Calculated properties

β polymorph of Ga2O3 (C2/m) with 9.5×10²⁰ chlorine atoms per cm³ in place of 1.67% of its oxygen atoms, periodic array of neutral dopants, site beside 3 Ga (1 of them tetrahedral), at the undoped r2SCAN lattice by r2SCAN (remark: the same calculation in HSE06 missed its lab check) => Δm*_opt/m*_opt due to SOC (rigid-band undoped host, same electron count) 0.0 %
Sb-doped Si3Ge (P-4m2, 2.08% of Ge sites substituted, 2.5×10²⁰ cm⁻³), ordered alloy, periodic array of neutral dopants, at the undoped r2SCAN lattice by r2SCAN (remark: the same calculation in HSE06 missed its lab check) => Δm*_opt/m*_opt due to SOC (rigid-band undoped host, same electron count) 0.0 %
Si3Ge (P-4m2) with Al on 12.5% of the Ge sites (1.5×10²¹ cm⁻³), ordered alloy, periodic array of neutral dopants, at the undoped r2SCAN lattice by r2SCAN (remark: the same calculation in HSE06 missed its lab check) => relative SOC shift of the hole optical mass in the pristine crystal under equivalent rigid-band hole doping 2 %
SnO2 (P42/mnm) heavily doped with F to 1.7×10²¹ cm⁻³ (3.12% substitution of O), periodic array of neutral dopants, at the undoped r2SCAN lattice by r2SCAN (remark: the same calculation in HSE06 missed its lab check) => Δm*_opt/m*_opt due to SOC (rigid-band undoped host, same electron count) 0.0 %
4H-SiC (P63mc) with P on 6.25% of the Si sites (3.0×10²¹ cm⁻³), periodic array of neutral dopants, site beside 4 C (quasi-cubic), at the undoped r2SCAN lattice, site symmetry 3m by r2SCAN (remark: the same calculation in HSE06 missed its lab check; another form is close in energy, and other methods may prefer it) => Δm*_opt/m*_opt due to SOC (rigid-band undoped host, same electron count) 0.0 %
2H-phase WS2 (P63/mmc) with 2.08% As-for-S substitution (dopant concentration 7.7×10²⁰ cm⁻³), bulk layered crystal, periodic array of neutral dopants, at the undoped r2SCAN+rVV10 lattice by r2SCAN on r2SCAN+rVV10 geometries (remark: the same calculation in HSE06 missed its lab check) => relative SOC shift of the hole optical mass in the pristine crystal under equivalent rigid-band hole doping 0.0 %
3C-SiC (space group F-43m) doped with 1.5×10²¹ cm⁻³ B occupying 3.12% of the C sites, periodic array of neutral dopants, at the undoped r2SCAN lattice by r2SCAN (remark: the same calculation in HSE06 missed its lab check) => relative SOC shift of the hole optical mass in the pristine crystal under equivalent rigid-band hole doping 0.0 %
3C-SiC (space group F-43m) doped with 1.8×10²¹ cm⁻³ As occupying 3.7% of the C sites, periodic array of neutral dopants, at the undoped r2SCAN lattice by r2SCAN (remark: the same calculation in HSE06 missed its lab check) => Δm*_opt/m*_opt due to SOC (rigid-band undoped host, same electron count) 0.0 %
Si3Ge (space group P-4m2) with 4.17% of the Si atoms replaced by In (1.5×10²¹ cm⁻³), ordered alloy, periodic array of neutral dopants, site beside 2 Si and 2 Ge, at the undoped r2SCAN lattice, site symmetry mm2 by r2SCAN (remark: the same calculation in HSE06 missed its lab check; another form is close in energy, and other methods may prefer it) => relative SOC shift of the hole optical mass in the pristine crystal under equivalent rigid-band hole doping 2 %
Al-doped Si3Ge (P-4m2, 2.08% of Ge sites substituted, 2.5×10²⁰ cm⁻³), ordered alloy, periodic array of neutral dopants, at the undoped r2SCAN lattice by r2SCAN (remark: the same calculation in HSE06 missed its lab check) => relative SOC shift of the hole optical mass in the pristine crystal under equivalent rigid-band hole doping 11 %
As-doped 4H-SiC (P6₃mc, 1.0×10²¹ cm⁻³, 2.08% of Si sites substituted), periodic array of neutral dopants, site beside 4 C (quasi-cubic), at the undoped r2SCAN lattice, site symmetry 3m by r2SCAN (remark: the same calculation in HSE06 missed its lab check; another form is close in energy, and other methods may prefer it) => Δm*_opt/m*_opt due to SOC (rigid-band undoped host, same electron count) 0.0 %
Si3Ge (P-4m2) with Ga on 2.08% of the Si sites (7.5×10²⁰ cm⁻³), ordered alloy, periodic array of neutral dopants, site beside 2 Si and 2 Ge, at the undoped r2SCAN lattice, site symmetry mm2 by r2SCAN (remark: the same calculation in HSE06 missed its lab check; another form is close in energy, and other methods may prefer it) => relative SOC shift of the hole optical mass in the pristine crystal under equivalent rigid-band hole doping 5 %
GaAs (F-43m) with Si on 6.25% of the As sites (1.4×10²¹ cm⁻³), periodic array of neutral dopants, at the undoped r2SCAN lattice by r2SCAN (remark: the same calculation in HSE06 missed its lab check) => relative SOC shift of the hole optical mass in the pristine crystal under equivalent rigid-band hole doping 17 %
ZnO (P63mc) with Sb on 2.78% of the Zn sites (1.2×10²¹ cm⁻³), periodic array of neutral dopants, at the undoped r2SCAN lattice, site symmetry 3m by r2SCAN (remark: the same calculation in HSE06 missed its lab check; another form is close in energy, and other methods may prefer it) => Δm*_opt/m*_opt due to SOC (rigid-band undoped host, same electron count) 0.0 %
heavily P-doped Si3Ge (P-4m2, doping level 1.5×10²¹ cm⁻³, 4.17% of Si replaced), ordered alloy, periodic array of neutral dopants, site beside 4 Si, at the undoped r2SCAN lattice, site symmetry -42m by r2SCAN (remark: the same calculation in HSE06 missed its lab check; another form is close in energy, and other methods may prefer it) => Δm*_opt/m*_opt due to SOC (rigid-band undoped host, same electron count) 0.0 %
In2O3:Nb (Ia-3, 6.25% of In sites, [Nb] = 1.9×10²¹ cm⁻³), periodic array of neutral dopants, site beside 6 O, at the undoped r2SCAN lattice, site symmetry 2 by r2SCAN (remark: the same calculation in HSE06 missed its lab check; another form is close in energy, and other methods may prefer it) => Δm*_opt/m*_opt due to SOC (rigid-band undoped host, same electron count) 0.0 %